According to LAK ΔSCF on r2SCAN geometries, an O atom (neighbours Ga at 1.92 Å (which has 4 O), In at 2.19 Å (5 O), In at 2.23 Å (5 O), Zn at 2.23 Å (4 O); 3.85 Å from the defect) at an O vacancy (charge 0; the missing O was bonded to 2 Ga and 1 Zn; nearest metals Ga at 2.1 Å, Ga at 2.4 Å, Zn at 2.6 Å, In at 3.6 Å and In at 3.6 Å) in amorphous InGaZnO₄ with a low mass density of 4.75 g cm⁻³ (remark: not checked against measurements; a learned potential made the glass) has a core-level O 1s binding-energy shift (relative to its element's mean in the defect-free film) of -0.20 eV.